First-principles data

r2SCAN meta-GGA predicts that ZrNTe (R-3m, no. 166) has a volumetric mass density of 6.03 g/cm^3, a decomposition energy ΔE_d (compound minus competing phases) of 52 meV atom⁻¹, a cohesion energy of 5.57 eV atom⁻¹ and a DOS at the Fermi level of 0.41 per eV per atom.